1. free-standing defect-free H-phase WSe2 monolayer with one Al adatom, at 4% biaxial tensile strain: r²SCAN+rVV10 (remark: this method missed its lab check) binding energy (at its deepest site, against the free atom, positive if bound) 1.71 eV, energy relative to the free atom (at the transition state for passing through) -0.04 eV, energy relative to bulk Al (at its deepest site) 2.02 eV, energy relative to bulk Al (at the transition state for passing through) 3.69 eV
2. clean Ge(001)-2×1 at an in-plane strain of −3.0%, reaction SiHCl3(g) → SiHCl2* + Cl* (dissociative adsorption; the two halves go to the two atoms of one dimer) at whichever two nearby dimer atoms give the lowest path (bare Ge and bare Ge), 2.41 nm² simulation cell: r²SCAN+rVV10 Si-Ge distance at the transition state (a bond that the reaction forms) 2.69 Å, Cl-Ge distance at the transition state (a bond that the reaction forms) 2.54 Å, Si-Cl distance at the transition state (a bond that the reaction breaks) 2.20 Å, lower bound on the transition state's imaginary frequency 35 cm-1
3. niobium trialuminide (I4/mmm), randomly distributed substitutional Al on Nb sites, D0₂₂-type, defect concentration 25% on the niobium sublattice, 6.2 per 100 sites overall: DFT-PBEsol root-mean-square displacement of the atoms from their lattice sites 0.07 Å, largest principal strain against the perfect crystal at equal volume (in any cell, uncertain by up to 2 points) 2.1 %
4. thermal ALD of IrAl on Al/Ir-terminated IrAl(110) using Ir(CH2CHCH2)(CO)3 and then AlH(CH3)2, doses: 10 Pa for 2 s then 100 Pa for 10 s, with 5 s purges: a mean-field microkinetic model on rev-vdW-DF2 (worse than guessing on published processes) (remark: this model missed its lab check; growth from the precursor alone may be false; the model has no sink for the precursor's carbon, so any that stays limits growth; no growth of IrAl, with solid C favoured; that may be false, as this functional puts deposition too far uphill; not yet steady) net Al growth per cycle (100 °C) 0.00 atoms/nm², net Ir growth per cycle (100 °C) 0.026 atoms/nm²
5. gas-phase dissociation AlMe2(OCH2CF3)⁻ → AlMe(OCH2CF3)⁻ + CH3: ωB97M-V//ωB97X-D3(BJ) (remark: not checked against measurements) dissociation energy at 0 K 2.23 eV
6. In-Ga-Zn oxide (amorphous, 3:1:2 metal atomic ratio), In atom (bonded to 5 O; 3.89 Å from the defect) at an O vacancy (charge 0; the missing O was bonded to 1 In, 2 Ga and 1 Zn; nearest metals In at 1.7 Å, Ga at 2.0 Å, Zn at 2.1 Å, Ga at 2.2 Å and In at 3.7 Å): LAK on r²SCAN geometries (remark: such values missed their lab check, which had only other elements; a learned potential made the glass; it may ionize in a larger cell) quadrupole coupling C_Q of ¹¹⁵In 92 MHz
7. gaseous SnF4(OMe2)⁺, doublet, in loosely held pieces, cation of: (dimethyl ether)tetrafluorotin: ωB97X-D3(BJ) zero-point energy 2.335 eV
8. gas-phase negative ion formation via e⁻ + TaF2Cl3 → TaFCl3⁻ + F: B2GP-PLYP-D3(BJ)//ωB97X-D3(BJ) (remark: not checked against measurements) thermochemical threshold energy at 0 K 3.77 eV
9. a-InGaZnO4 (low density, 4.75 g/cc), O atom (bonded to 1 In, 1 Ga and 1 Zn; 3.40 Å from the defect) at an O vacancy (charge +2; the missing O was bonded to 1 In and 2 Ga; nearest metals In at 2.5 Å, Ga at 2.6 Å, Ga at 2.8 Å, Zn at 3.3 Å and Zn at 3.3 Å): DFT-r2SCAN (remark: not checked against measurements; a learned potential made the glass; without the cell's charged background, about 0.2 eV higher per unit of positive charge; with the core hole its sign may differ) initial-state O 1s binding-energy shift (relative to its element's mean in the defect-free film) 0.41 eV, initial-state O 1s binding-energy shift (relative to the same atom without the defect) 0.41 eV
10. gallium-doped Hf0.5Zr0.5O2 in the polar Pca2_1 phase, Ga on 6.25% of cation sites with compensating V_O on 1.56% of O sites, single-domain (001) epitaxial film at 0% in-plane biaxial strain, single Hf15Zr15Ga2O63 SQS, 1 ∥ long axis, 3 ∥ polarization defined relative to the fluorite phase: DFT (LDA) (remark: not checked against measurements) elastic constant C44 73 GPa, elastic constant C55 72 GPa, elastic constant C66 111 GPa
11. clean Si(001)-2×1, with one Sn atom in the nearest like top site that isn't bonded to the site, reaction AsH3(g) → AsH2* + H* (dissociative adsorption) at the two atoms of one dimer (bare Si and bare Si), 2.36 nm² cell: RPBE//r²SCAN+rVV10 (remark: r2SCAN+rVV10 missed its lab check on barriers; the adsorbed state is at another site) activation barrier (from the adsorbed state) 0.59 eV
12. gaseous AsH2Br⁺, doublet, cation of: bromoarsine: ωB97X-D3(BJ) Hirshfeld charge on the As atom 0.56 e, Hirshfeld charge on each H atom 0.10 e, Hirshfeld charge on the Br atom 0.24 e, Hirshfeld spin population on the As atom 0.64, Hirshfeld spin population on each H atom 0.06, Hirshfeld spin population on the Br atom 0.25
13. SiCl2 adsorbed on the Si-terminated CoSi2(111) surface: RPBE//rev-vdW-DF2 (remark: the same calculation in rev-vdW-DF2 missed its lab check on binding energies) harmonic free energy of adsorption at 10 Pa (200 °C) -0.28 eV, harmonic free energy of adsorption at 10 Pa (300 °C) -0.03 eV, harmonic free energy of adsorption at 10 Pa (400 °C) 0.23 eV
14. amorphous In-Zn oxide (In:Zn = 1:3), O atom (bonded to 4 Zn; 3.80 Å from the defect) at interstitial H (charge -1; as a hydroxyl; nearest metals Zn at 2.0 Å, Zn at 2.2 Å, Zn at 2.6 Å, In at 2.6 Å and Zn at 2.7 Å): DFT-r2SCAN (remark: not checked against measurements; a learned potential made the glass; it may ionize in a larger cell; metals trap two of the electrons, and in HSE06 such forms are almost never as stable as charge +1; without the cell's charged background, about 0.2 eV higher per unit of positive charge; with the core hole its sign may differ) initial-state O 1s binding-energy shift (relative to its element's mean in the defect-free film) -0.01 eV, initial-state O 1s binding-energy shift (relative to the same atom without the defect) -0.01 eV
15. loss of a neutral P atom on electron ionization of gaseous P(OH) to leave OH⁺ and 2 free electrons: PBE0-D3(BJ)//ωB97X-D3(BJ) (remark: not checked against measurements) thermochemical threshold energy at 0 K 16.72 eV
16. yttrium-doped ZrO2 in the polar Pca2_1 phase, Y on 6.25% of cation sites with compensating V_O on 1.56% of O sites, single-domain (111) epitaxial film at +2% in-plane biaxial strain, single Zr30Y2O63 SQS, 1 ∥ long axis, 3 ∥ polarization defined relative to the fluorite phase: r²SCAN+rVV10 clamped-ion piezoelectric constant e33 0.57 C/m², internal-strain part of the piezoelectric constant e33 -2.01 C/m², clamped-ion elastic constant C33 404 GPa
17. non-polar orthorhombic (Pbcn) HfO2 with N on 9.38% of the anion sites and compensating vacancies on 4.69% of the O sites, fully relaxed Hf32O55N6 supercell: r²SCAN+rVV10 (remark: not checked against measurements) computed band gap (counting any defect levels) 3.05 eV
18. H_i in a-Ga-Zn-O (Ga:Zn = 1:2), average over samples: HISS + transition-state theory with r²SCAN prefactors (remark: a learned potential made the glass; the activation energy is too high, to judge by measurements) log10 of the defect's diffusivity in cm²/s (at 100 °C, Fermi level at the conduction band minimum, with trapping at charge -1) -23.4, log10 of the defect's diffusivity in cm²/s (at 200 °C, Fermi level at the conduction band minimum, with trapping at charge -1) -18.7, log10 of the defect's diffusivity in cm²/s (at 300 °C, Fermi level at the conduction band minimum, with trapping at charge -1) -15.6, log10 of the defect's diffusivity in cm²/s (at 400 °C, Fermi level at the conduction band minimum, with trapping at charge -1) -13.4
19. Si + As system (two neutral atoms in free space), ΔE = E_pair − ΣE_atom, lowest electronic state identified: scalar-relativistic LDA (remark: not checked against measurements) interaction energy (1.8 Å apart) -3.225 eV, interaction energy (2 Å apart) -4.340 eV
20. the aqueous conversion of [Sr(C5H7O2)(H2O)6]⁺ (dodecahedral, singlet, ligand bound by 2 carbonyl O) to [Sr(C5H7O2)(H2O)5]⁺ (pentagonal bipyramidal, singlet, ligand bound by 2 carbonyl O), balanced by liquid water; ligand, in any protonation state: acetylacetonate: r²SCAN-D4/SMD//B3LYP-D4 with no outer waters (remark: not checked against measurements) standard Gibbs energy change at 25 °C 7.8 kJ/mol
21. gaseous YI3, name: yttrium triiodide: ωB97M-V//ωB97X-D3(BJ) I 5p share of the orbital emptied by vertical ionization 100 %, root-mean-square radius of the orbital emptied by vertical ionization 3.1 Å
22. Al2O3 (amorphous, 7.2 surface OH per nm²), surface O atom (bonded to H and 2 Al; donating an H bond to O; 2.5 Å below the adsorbate-free surface's top heavy atom) beside intact adsorbed AlHMe2, surface concentration Γ = 0.90 nm⁻²: r²SCAN on r²SCAN+rVV10 geometries (remark: one small patch, and a learned potential made the glass; the surface is metastable, as it has a lower form; a bond of the surface opens) Bader charge of O (ground state) -1.57 e, Bader charge of O (with the core hole, counting its charge) -0.92 e
23. wurtzite GaN (P63mc), Ge on Ga's site next to O on N's site, charge 0, atom: Ge with 3 N at 1.99 to 2.00 Å, part of the defect: DFT-r2SCAN Bader charge of Ge (ground state) 1.09 e
24. a-SiO2 with an OH site density of 4.1 sites/nm², reaction Si(OH)(OtBu)3 → C12H27O4Si* + H* (by O-H scission, opening one of the surface's Si-O bonds; Si(OH)(OtBu)3 = tris(tert-butoxy)(hydroxy)silane), cell footprint 1.45 nm², gas pressure set to 10 Pa: transition-state theory on ωB97M-V//r²SCAN+rVV10 (remark: r2SCAN+rVV10 missed its lab check on sticking probabilities; one patch of a glass that a learned potential made; the product can fall back, so it assumes a further step that takes 1 s; the slab has a lower form) log10 of the net rate per site in s⁻¹, ignoring competing reactions (150 °C) -1.9, log10 of the net rate per site in s⁻¹, ignoring competing reactions (250 °C) -1.3, log10 of the net rate per site in s⁻¹, ignoring competing reactions (350 °C) -3.6, log10 of the net rate per site in s⁻¹, ignoring competing reactions (450 °C) -5.4